{"formula": "a-Ga-Zn-O (cation ratio Ga:Zn = 1:1)", "case": "Zn atom (bonded to 5 O; to 4 O without the defect; 3.87 Å from the defect) at an O vacancy holding two H (charge 0; as two H on metals; the missing O was bonded to 2 Ga and 1 Zn; nearest metals Ga at 1.8 Å, Zn at 2.0 Å, Zn at 3.0 Å, Zn at 3.1 Å and Ga at 3.2 Å)", "xc": "DFT (r2SCAN)", "remark": "not checked against measurements; a learned potential made the glass; includes a lasting rearrangement of the glass; with the core hole its sign may differ", "initial-state Zn 1s core-level binding energy shift relative to the Zn average in the defect-free film [eV]": 0.27, "ΔEB(Zn 1s, initial state) with respect to the same site in the defect-free cell [eV]": -0.14}
{"formula": "amorphous phase of In-Ga-Zn-O with 2:1:1 cation stoichiometry", "case": "Zn atom (bonded to 4 O; 3.34 Å from the defect) at an O vacancy (charge 0; the missing O was bonded to 1 In and 2 Ga; nearest metals Ga at 1.1 Å, Ga at 1.7 Å, In at 2.6 Å, In at 3.0 Å and Zn at 3.3 Å)", "xc": "DFT (r2SCAN)", "remark": "not checked against measurements; a learned potential made the glass; with the core hole its sign may differ", "initial-state Zn 1s core-level binding energy shift relative to the Zn average in the defect-free film [eV]": 0.15, "ΔEB(Zn 1s, initial state) with respect to the same site in the defect-free cell [eV]": -0.17}
{"formula": "amorphous In-Zn oxide (In:Zn = 2:1)", "case": "Zn atom (bonded to 5 O; 3.44 Å from the defect) at an O vacancy with one H 3.8 Å away (charge -1; as H on metal; the missing O was bonded to 3 In and 1 Zn; the metals nearest to the vacant site are Zn at 1.8 Å, In at 1.8 Å, In at 2.2 Å, Zn at 2.9 Å and In at 3.2 Å)", "xc": "DFT (r2SCAN)", "remark": "not checked against measurements; a learned potential made the glass; it may ionize in a larger cell; metals trap two of the electrons, and in HSE06 such forms are almost never as stable as charge +1; without the cell's charged background, about 0.2 eV higher per unit of positive charge; with the core hole its sign may differ", "initial-state Zn 1s core-level binding energy shift relative to the Zn average in the defect-free film [eV]": 0.03, "ΔEB(Zn 1s, initial state) with respect to the same site in the defect-free cell [eV]": 0.25}
{"formula": "amorphous In-Zn oxide (In:Zn = 1:3)", "case": "Zn atom (bonded to 5 O; to 4 O without the defect; 3.69 Å from the defect) at an O vacancy (charge 0; the missing O was bonded to 1 In and 3 Zn; nearest metals Zn at 1.5 Å, Zn at 1.5 Å, In at 2.1 Å, Zn at 2.5 Å and Zn at 3.0 Å)", "xc": "DFT (r2SCAN)", "remark": "not checked against measurements; a learned potential made the glass; it may ionize in a larger cell; with the core hole its sign may differ", "initial-state Zn 1s core-level binding energy shift relative to the Zn average in the defect-free film [eV]": -0.09, "ΔEB(Zn 1s, initial state) with respect to the same site in the defect-free cell [eV]": -0.08}
{"formula": "amorphous phase of In-Ga-Zn-O with 1:3:6 cation stoichiometry", "case": "Zn atom (bonded to 4 O; 2.83 Å from the defect) at interstitial H (charge -1; as a hydroxyl; nearest metals Zn at 2.2 Å, Zn at 2.4 Å, Ga at 2.4 Å, Zn at 2.7 Å and Zn at 2.8 Å)", "xc": "DFT (r2SCAN)", "remark": "not checked against measurements; a learned potential made the glass; metals trap two of the electrons, and in HSE06 such forms are almost never as stable as charge +1; includes a lasting rearrangement of the glass; without the cell's charged background, about 0.2 eV higher per unit of positive charge; with the core hole its sign may differ", "initial-state Zn 1s core-level binding energy shift relative to the Zn average in the defect-free film [eV]": 0.67, "ΔEB(Zn 1s, initial state) with respect to the same site in the defect-free cell [eV]": 0.50}
{"formula": "a-Ga-Zn-O (cation ratio Ga:Zn = 1:5)", "case": "Zn atom (bonded to 4 O; 3.07 Å from the defect) at interstitial H (charge -1; as a hydroxyl; nearest metals Ga at 2.2 Å, Ga at 2.5 Å, Zn at 2.6 Å, Zn at 2.6 Å and Zn at 2.9 Å)", "xc": "DFT (r2SCAN)", "remark": "not checked against measurements; a learned potential made the glass; it may ionize in a larger cell; metals trap two of the electrons, and in HSE06 such forms are almost never as stable as charge +1; without the cell's charged background, about 0.2 eV higher per unit of positive charge; with the core hole its sign may differ", "initial-state Zn 1s core-level binding energy shift relative to the Zn average in the defect-free film [eV]": 0.35, "ΔEB(Zn 1s, initial state) with respect to the same site in the defect-free cell [eV]": 0.08}
{"formula": "amorphous In-Ga-Zn oxide (In:Ga:Zn = 2:3:1)", "case": "Zn atom (neighbours O at 1.93, 1.95 and 2.18 Å; H at 1.60 Å; nearest metal Zn at 2.82 Å; 1.6 Å from the defect) at interstitial H (charge -1; as H on metal; nearest metals Zn at 1.6 Å, Zn at 1.8 Å, In at 2.6 Å, Ga at 3.1 Å and Ga at 3.4 Å)", "xc": "DFT (r2SCAN)", "remark": "not checked against measurements; a learned potential made the glass; usually not the lowest form at this charge; includes a lasting rearrangement of the glass; without the cell's charged background, about 0.2 eV higher per unit of positive charge; with the core hole its sign may differ", "initial-state Zn 1s core-level binding energy shift relative to the Zn average in the defect-free film [eV]": 1.12, "ΔEB(Zn 1s, initial state) with respect to the same site in the defect-free cell [eV]": 1.13}
{"formula": "amorphous In-Zn oxide (In:Zn = 1:5)", "case": "Zn atom (bonded to 3 O and 1 H; to 4 O without the defect; 1.97 Å from the defect) at an O vacancy holding one H (charge +1; as H on metal; the missing O was bonded to 4 Zn; nearest metals Zn at 1.9 Å, Zn at 2.0 Å, Zn at 2.0 Å, Zn at 2.6 Å and In at 3.0 Å)", "xc": "DFT (r2SCAN)", "remark": "not checked against measurements; a learned potential made the glass; without the cell's charged background, about 0.2 eV higher per unit of positive charge; with the core hole its sign may differ", "initial-state Zn 1s core-level binding energy shift relative to the Zn average in the defect-free film [eV]": 0.65, "ΔEB(Zn 1s, initial state) with respect to the same site in the defect-free cell [eV]": 0.75}
{"formula": "a-In-Zn-O (cation ratio In:Zn = 1:1)", "case": "Zn atom (bonded to 3 O and 1 H; to 4 O without the defect; 1.77 Å from the defect) at an O vacancy holding one H (charge -1; as H on metal; the missing O was bonded to 1 In and 2 Zn; nearest metals Zn at 1.7 Å, In at 1.9 Å, Zn at 2.0 Å, Zn at 3.1 Å and Zn at 3.4 Å)", "xc": "DFT (r2SCAN)", "remark": "not checked against measurements; a learned potential made the glass; it may ionize in a larger cell; metals trap two of the electrons, and in HSE06 such forms are almost never as stable as charge +1; without the cell's charged background, about 0.2 eV higher per unit of positive charge; with the core hole its sign may differ", "initial-state Zn 1s core-level binding energy shift relative to the Zn average in the defect-free film [eV]": 0.26, "ΔEB(Zn 1s, initial state) with respect to the same site in the defect-free cell [eV]": 0.13}
{"formula": "a-Ga-Zn-O (cation ratio Ga:Zn = 1:2)", "case": "Zn atom (bonded to 4 O; 2.54 Å from the defect) at interstitial H (charge -1; as a hydroxyl; nearest metals Zn at 2.2 Å, Zn at 2.4 Å, Zn at 2.4 Å, Zn at 2.5 Å and Zn at 2.6 Å)", "xc": "DFT (r2SCAN)", "remark": "not checked against measurements; a learned potential made the glass; metals trap two of the electrons, and in HSE06 such forms are almost never as stable as charge +1; includes a lasting rearrangement of the glass; without the cell's charged background, about 0.2 eV higher per unit of positive charge; with the core hole its sign may differ", "initial-state Zn 1s core-level binding energy shift relative to the Zn average in the defect-free film [eV]": 0.05, "ΔEB(Zn 1s, initial state) with respect to the same site in the defect-free cell [eV]": -0.14}
{"formula": "a-Ga-Zn-O (cation ratio Ga:Zn = 2:1)", "case": "Zn atom (bonded to 4 O; 3.00 Å from the defect) at an O vacancy holding one H (charge +1; as H on metal; the missing O was bonded to 2 Ga and 1 Zn; nearest metals Ga at 1.7 Å, Zn at 3.0 Å, Ga at 3.0 Å, Ga at 3.2 Å and Ga at 3.5 Å)", "xc": "DFT (r2SCAN)", "remark": "not checked against measurements; a learned potential made the glass; includes a lasting rearrangement of the glass; without the cell's charged background, about 0.2 eV higher per unit of positive charge; with the core hole its sign may differ", "initial-state Zn 1s core-level binding energy shift relative to the Zn average in the defect-free film [eV]": 0.01, "ΔEB(Zn 1s, initial state) with respect to the same site in the defect-free cell [eV]": 0.88}
{"formula": "amorphous In-Ga-Zn oxide (In:Ga:Zn = 1:1:2)", "case": "Zn atom (bonded to 4 O; 2.24 Å from the defect) at an O vacancy (charge +2; the missing O was bonded to 1 Ga and 3 Zn; nearest metals Zn at 2.2 Å, Zn at 2.3 Å, Zn at 2.3 Å, Ga at 2.7 Å and Zn at 3.2 Å)", "xc": "DFT (r2SCAN)", "remark": "not checked against measurements; a learned potential made the glass; without the cell's charged background, about 0.2 eV higher per unit of positive charge; with the core hole its sign may differ", "initial-state Zn 1s core-level binding energy shift relative to the Zn average in the defect-free film [eV]": 0.60, "ΔEB(Zn 1s, initial state) with respect to the same site in the defect-free cell [eV]": 0.75}
{"formula": "amorphous phase of In-Ga-Zn-O with 1:4:1 cation stoichiometry", "case": "Zn atom (bonded to 4 O; 3.45 Å from the defect) at an O vacancy (charge 0; the missing O was bonded to 1 In, 1 Ga and 1 Zn; nearest metals In at 2.3 Å, Zn at 2.3 Å, Ga at 2.6 Å, Ga at 2.6 Å and Zn at 3.2 Å)", "xc": "DFT (r2SCAN)", "remark": "not checked against measurements; a learned potential made the glass; it may ionize in a larger cell; includes a lasting rearrangement of the glass; with the core hole its sign may differ", "initial-state Zn 1s core-level binding energy shift relative to the Zn average in the defect-free film [eV]": -0.15, "ΔEB(Zn 1s, initial state) with respect to the same site in the defect-free cell [eV]": -0.17}
{"formula": "amorphous phase of In-Ga-Zn-O with 3:1:1 cation stoichiometry", "case": "Zn atom (bonded to 4 O; 2.98 Å from the defect) at an O vacancy with one H 3.6 Å away (charge -1; as H on metal; the missing O was bonded to 2 In and 1 Zn; the metals nearest to the vacant site are In at 1.6 Å, In at 2.1 Å, In at 2.2 Å, Zn at 2.6 Å and Zn at 3.1 Å)", "xc": "DFT (r2SCAN)", "remark": "not checked against measurements; a learned potential made the glass; it may ionize in a larger cell; metals trap two of the electrons, and in HSE06 such forms are almost never as stable as charge +1; without the cell's charged background, about 0.2 eV higher per unit of positive charge; with the core hole its sign may differ", "initial-state Zn 1s core-level binding energy shift relative to the Zn average in the defect-free film [eV]": -0.12, "ΔEB(Zn 1s, initial state) with respect to the same site in the defect-free cell [eV]": 0.05}
{"formula": "amorphous phase of In-Ga-Zn-O with 3:2:1 cation stoichiometry", "case": "Zn atom (bonded to 4 O; 3.46 Å from the defect) at interstitial H (charge -1; as H on metal; nearest metals Ga at 1.6 Å, Ga at 2.9 Å, In at 3.0 Å, Zn at 3.5 Å and Ga at 3.5 Å)", "xc": "DFT (r2SCAN)", "remark": "not checked against measurements; a learned potential made the glass; usually not the lowest form at this charge; without the cell's charged background, about 0.2 eV higher per unit of positive charge; with the core hole its sign may differ", "initial-state Zn 1s core-level binding energy shift relative to the Zn average in the defect-free film [eV]": -0.06, "ΔEB(Zn 1s, initial state) with respect to the same site in the defect-free cell [eV]": 0.08}
{"formula": "amorphous In-Ga-Zn oxide (In:Ga:Zn = 5:1:6)", "case": "Zn atom (bonded to 4 O; 3.79 Å from the defect) at an O vacancy with one H 2.5 Å away (charge -1; as H on metal; the missing O was bonded to 3 In; the metals nearest to the vacant site are In at 1.9 Å, In at 2.2 Å, In at 2.4 Å, In at 2.5 Å and Ga at 3.6 Å)", "xc": "DFT (r2SCAN)", "remark": "not checked against measurements; a learned potential made the glass; it may ionize in a larger cell; metals trap two of the electrons, and in HSE06 such forms are almost never as stable as charge +1; includes a lasting rearrangement of the glass; without the cell's charged background, about 0.2 eV higher per unit of positive charge; with the core hole its sign may differ", "initial-state Zn 1s core-level binding energy shift relative to the Zn average in the defect-free film [eV]": -0.23, "ΔEB(Zn 1s, initial state) with respect to the same site in the defect-free cell [eV]": -0.22}